formula, system, theory, remark, result
clean (111) surface of rhodium, "S atom (in OS; bonded to O, and to 3 Rh of the surface) of reacted SOCl2 (split into OS (on Rh) and 2 × Cl (on Rh)), θ = 1.01 nm⁻²", r²SCAN+rVV10, other products may be lower, bond length S-O 1.46 Å; bond length S-Rh (to the surface) 2.19 Å; height above the adsorbate-free surface's top heavy atom 1.6 Å
clean (111) surface of iridium, "S atom (in OS; bonded to O, and to 2 Ir of the surface) of reacted SOCl2 (split into OS (on Ir) and 2 × Cl (on Ir)), θ = 0.98 nm⁻²", r²SCAN+rVV10, other products may be lower, bond length S-O 1.59 Å; shortest bond length S-Ir (to the surface) 2.28 Å; longest bond length S-Ir (to the surface) 2.29 Å; height above the adsorbate-free surface's top heavy atom 1.9 Å